Cl⁻ + OsCl3 dissociation channel of isolated OsCl4⁻ by ωB97M-V//ωB97X-D3(BJ) (remark: not checked against measurements) => dissociation energy at 0 K 3.31 eV
the gas-phase dissociation In(OiPr)3⁻ → In(OiPr)2 + OiPr⁻ by ωB97M-V//ωB97X-D3(BJ) (remark: not checked against measurements) => dissociation energy at 0 K 2.81 eV